Computed values

SrTe3 [P-421m]
functional: WC
threshold energy for strong absorption (10 per micrometer): 1.122 eV
R(589 nm): 57.69 %
real part of the complex refractive index at 589 nm: 4.816
optical extinction coefficient at a wavelength of 589 nm: 3.422
real part of the complex refractive index at 193 nm: 1.368
optical extinction coefficient at a wavelength of 193 nm: 1.927

Ba3As2S8 [P-3m1]
functional: PBEsol
threshold energy for strong absorption (10 per micrometer): 2.798 eV
R(589 nm): 23.24 %
real part of the complex refractive index at 589 nm: 2.844
optical extinction coefficient at a wavelength of 589 nm: 0.210
real part of the complex refractive index at 193 nm: 1.981
optical extinction coefficient at a wavelength of 193 nm: 2.183